{"formula": "amorphous In-Ga mixed oxide with a molar In-to-Ga ratio of 2:1", "case": "O atom (bonded to 3 In and 1 Ga; 3.13 Å from the defect) at an O vacancy (charge 0; the missing O was bonded to 2 In and 1 Ga; nearest metals In at 1.6 Å, Ga at 1.7 Å, In at 2.6 Å, In at 3.3 Å and In at 3.6 Å)", "xc": "DFT (r2SCAN)", "remark": "such values missed their lab check; a learned potential made the glass", "quadrupole coupling C_Q of ¹⁷O [MHz]": 2.34, "field-gradient asymmetry η": 0.65}
{"formula": "non-crystalline In–Ga–Zn oxide with [In]:[Ga]:[Zn] = 1:4:1", "case": "O atom (bonded to 1 In and 2 Ga; 3.40 Å from the defect) at an O vacancy (charge +2; the missing O was bonded to 2 Ga and 1 Zn; nearest metals Ga at 1.6 Å, Ga at 2.4 Å, Zn at 2.7 Å, Ga at 3.0 Å and Ga at 3.5 Å)", "xc": "LAK on r²SCAN geometries", "remark": "such values missed their lab check; a learned potential made the glass; includes a lasting rearrangement of the glass", "quadrupole coupling C_Q of ¹⁷O [MHz]": 2.84}
{"formula": "amorphous In-Zn oxide (In:Zn = 5:1)", "case": "O atom (bonded to 3 In and 1 Zn; to 2 In and 1 Zn without the defect; 2.93 Å from the defect) at interstitial H (charge -1; as a hydroxyl; nearest metals Zn at 2.4 Å, In at 2.6 Å, In at 2.9 Å, In at 3.0 Å and In at 3.0 Å)", "xc": "HSE06 on r²SCAN geometries", "remark": "such values missed their lab check; a learned potential made the glass; the structure isn't a minimum in HSE06; it may ionize in a larger cell; metals trap two of the electrons, and in HSE06 such forms are almost never as stable as charge +1; includes a lasting rearrangement of the glass", "quadrupole coupling C_Q of ¹⁷O [MHz]": 2.09}
{"formula": "amorphous form of Ga2O3", "case": "O atom (bonded to 3 Ga; 2.82 Å from the defect) at an O vacancy (charge 0; the missing O was bonded to 3 Ga; nearest metals Ga at 1.4 Å, Ga at 1.8 Å, Ga at 2.2 Å, Ga at 2.8 Å and Ga at 3.0 Å)", "xc": "LAK on r²SCAN geometries", "remark": "such values missed their lab check; a learned potential made the glass", "quadrupole coupling C_Q of ¹⁷O [MHz]": 3.59}
{"formula": "non-crystalline In–Ga–Zn oxide with [In]:[Ga]:[Zn] = 2:3:1", "case": "O atom (bonded to 1 In and 2 Ga; to 2 In and 1 Ga without the defect; 2.47 Å from the defect) at interstitial H (charge -1; as H on metal; nearest metals In at 1.8 Å, In at 2.1 Å, Ga at 2.7 Å, Ga at 2.8 Å and In at 3.2 Å)", "xc": "HSE06 on r²SCAN geometries", "remark": "such values missed their lab check; a learned potential made the glass; the structure isn't a minimum in HSE06; usually not the lowest form at this charge; includes a lasting rearrangement of the glass", "quadrupole coupling C_Q of ¹⁷O [MHz]": 5.18}
{"formula": "amorphous In-Ga mixed oxide with a molar In-to-Ga ratio of 1:5", "case": "O atom (bonded to 3 Ga; 3.82 Å from the defect) at interstitial H (charge +1; as a hydroxyl; nearest metals Ga at 2.3 Å, Ga at 2.5 Å, Ga at 2.7 Å, In at 2.9 Å and In at 3.1 Å)", "xc": "DFT (r2SCAN)", "remark": "such values missed their lab check; a learned potential made the glass", "quadrupole coupling C_Q of ¹⁷O [MHz]": 5.05, "field-gradient asymmetry η": 0.10}
{"formula": "amorphous In-Ga-Zn oxide (In:Ga:Zn = 2:1:3)", "case": "O atom (bonded to 1 In and 3 Zn at 1.85 to 2.25 Å), defect-free, quenched sample 5", "xc": "DFT (r2SCAN)", "remark": "such values missed their lab check; a learned potential made the glass", "quadrupole coupling C_Q of ¹⁷O [MHz]": 3.46, "field-gradient asymmetry η": 0.48}
{"formula": "non-crystalline In–Ga–Zn oxide with [In]:[Ga]:[Zn] = 3:2:1", "case": "O atom (bonded to 1 In, 1 Ga and 1 Zn; 3.12 Å from the defect) at an O vacancy (charge 0; the missing O was bonded to 1 In, 1 Ga and 1 Zn; nearest metals In at 1.8 Å, Ga at 2.5 Å, Zn at 2.6 Å, Zn at 2.7 Å and In at 3.3 Å)", "xc": "LAK on r²SCAN geometries", "remark": "such values missed their lab check; a learned potential made the glass; it may ionize in a larger cell", "quadrupole coupling C_Q of ¹⁷O [MHz]": 5.25}
{"formula": "non-crystalline In–Ga–Zn oxide with [In]:[Ga]:[Zn] = 1:1:4", "case": "O atom (bonded to 1 In and 2 Zn at 1.92 to 2.13 Å), defect-free, quenched sample 6", "xc": "DFT (r2SCAN)", "remark": "such values missed their lab check; a learned potential made the glass", "quadrupole coupling C_Q of ¹⁷O [MHz]": 4.27, "field-gradient asymmetry η": 0.70}
{"formula": "amorphous In-Ga mixed oxide with a molar In-to-Ga ratio of 1:2", "case": "O atom (bonded to 1 In and 2 Ga; 2.82 Å from the defect) at an O vacancy holding one H (charge +1; as H on metal; the missing O was bonded to 2 In and 1 Ga; nearest metals Ga at 1.7 Å, In at 2.1 Å, In at 2.3 Å, Ga at 3.4 Å and Ga at 3.5 Å)", "xc": "DFT (r2SCAN)", "remark": "such values missed their lab check; a learned potential made the glass", "quadrupole coupling C_Q of ¹⁷O [MHz]": 5.26, "field-gradient asymmetry η": 0.16}
{"formula": "amorphous In-Zn mixed oxide with a molar In-to-Zn ratio of 1:1", "case": "O atom (bonded to 1 In and 3 Zn; 3.20 Å from the defect) at interstitial H (charge +1; as a hydroxyl; nearest metals Zn at 2.5 Å, Zn at 2.5 Å, Zn at 2.5 Å, In at 2.7 Å and In at 2.8 Å)", "xc": "HSE06 on r²SCAN geometries", "remark": "such values missed their lab check; a learned potential made the glass; includes a lasting rearrangement of the glass", "quadrupole coupling C_Q of ¹⁷O [MHz]": -1.27}
{"formula": "amorphous In-Ga mixed oxide with a molar In-to-Ga ratio of 1:1", "case": "O atom (bonded to 2 In and 1 Ga; 2.84 Å from the defect) at interstitial H (charge -1; as H on metal; nearest metals In at 1.7 Å, Ga at 2.7 Å, In at 2.8 Å, Ga at 2.8 Å and Ga at 3.4 Å)", "xc": "HSE06 on r²SCAN geometries", "remark": "such values missed their lab check; a learned potential made the glass; usually not the lowest form at this charge", "quadrupole coupling C_Q of ¹⁷O [MHz]": 6.26}
{"formula": "non-crystalline In–Ga–Zn oxide with [In]:[Ga]:[Zn] = 5:1:3", "case": "O atom (bonded to 3 In and 1 Zn at 2.05 to 2.40 Å), defect-free, quenched sample 5", "xc": "DFT (r2SCAN)", "remark": "such values missed their lab check; a learned potential made the glass; the sign means little, as η is near 1", "quadrupole coupling C_Q of ¹⁷O [MHz]": 1.87, "field-gradient asymmetry η": 0.91}
{"formula": "amorphous Ga-Zn oxide (Ga:Zn = 1:5)", "case": "O atom (bonded to 2 Ga and 1 Zn; to 2 Ga and 2 Zn without the defect; 2.91 Å from the defect) at an O vacancy holding two H (charge +2; as one H on metal and a hydroxyl; the missing O was bonded to 2 Ga and 1 Zn; nearest metals Ga at 1.7 Å, Zn at 2.0 Å, Ga at 2.9 Å, Zn at 3.0 Å and Ga at 3.3 Å)", "xc": "HSE06 on r²SCAN geometries", "remark": "such values missed their lab check; a learned potential made the glass; the sign means little, as η is near 1", "quadrupole coupling C_Q of ¹⁷O [MHz]": 4.47}
{"formula": "amorphous Ga-Zn mixed oxide with a molar Ga-to-Zn ratio of 1:2", "case": "O atom (bonded to 1 Ga and 3 Zn; 3.29 Å from the defect) at an O vacancy (charge +2; the missing O was bonded to 2 Ga and 2 Zn; nearest metals Zn at 2.1 Å, Ga at 2.2 Å, Ga at 2.5 Å, Zn at 2.6 Å and Zn at 3.1 Å)", "xc": "HSE06 on r²SCAN geometries", "remark": "such values missed their lab check; a learned potential made the glass; includes a lasting rearrangement of the glass", "quadrupole coupling C_Q of ¹⁷O [MHz]": 3.19}
{"formula": "amorphous Ga-Zn oxide (Ga:Zn = 2:1)", "case": "O atom (bonded to 2 Ga and 1 Zn; 3.96 Å from the defect) at interstitial H (charge -1; as a hydroxyl; nearest metals Ga at 2.4 Å, Ga at 2.6 Å, Ga at 2.8 Å, Ga at 2.9 Å and Ga at 3.1 Å)", "xc": "DFT (r2SCAN)", "remark": "such values missed their lab check; a learned potential made the glass; metals trap two of the electrons", "quadrupole coupling C_Q of ¹⁷O [MHz]": 6.87, "field-gradient asymmetry η": 0.36}